| crystal | space group | system | functional | remark | calculated electronic band gap [eV] | experimental value |
|---|---|---|---|---|---|---|
| PbBi2O6 | P-31m | - | r2SCAN0 | - | 2.3 | optical gap 1.92 eV (PbSb2O6 type, diffuse reflectance) |
| CoRuAgCu | Pmm2 | - | r²SCAN | - | 0.0 | - |
| Y2Cu2O5 | #84 | - | optB88-vdW | - | 0.0 | - |
| Ti2TaMoC3 | #2 | P-1 order with 60% unlike pairs | HSE | - | 0.0 | - |
| LiScTe2 | #58 | - | HSE | - | 1.2 | - |
| FrK2NbO4 | #121 | +4.5% shear strain between [110] and [001] | HSE | - | 5.1 | - |
| Pb2BiTaO6 | #12 | -1% biaxial strain in the (100) plane | HSE06@PBE | - | 2.7 | - |
| ScV2O6 | #12 | - | GGA-PBEsol | - | 0.0 | - |
| Ga2SbNAs2 | #156 | - | HSE | - | 0.0 | - |
| Cu2SnTe3 | #44 | +1% biaxial strain in the (010) plane | TM | - | 0.0 | - |
| Y2CoMoO6 | #148 | - | GGA-PBEsol | not the ground state; doubtful: the gap is so narrow that the bands may be crossed or inverted | 0.0 | - |
| Ca2IrNi3P4 | P-4m2 | at 4 GPa | r²SCAN | - | 0.0 | - |
| Rb2MgCdF6 | #225 | +1% biaxial strain in the (001) plane | r2SCANh | - | 6.9 | - |
| Ir6NiRu | Cmmm | - | r²SCAN | - | 0.0 | - |
| KBi2NbSe6 | #12 | - | LC-ωPBE | doubtful | 5.1 | - |
| CH5NO2 | #7 | at 4 GPa | PBEsol+D3(BJ) | - | 4.4 | - |